Si(001)/Si4O5N2 interface, Si dangling bond (backed by three Si, a model of the Pb1 centre) near the interface, 1.0 Å into the Si from interface 2, total charge 0, reaction: among the atoms of Si-F + H2O, a step that breaks Si-F and Si-O and forms Si-O and Si-F
functional: HSE06 + transition-state theory with a kT/h prefactor
remark: one path at one site in one model; a more direct path may be much lower; not checked against measurements
log10 of the forward rate per second (at 125 °C): -17.7
log10 of the forward rate per second (at 400 °C): -5.0
log10 of the reverse rate per second (at 125 °C): -7.0
log10 of the reverse rate per second (at 400 °C): 1.4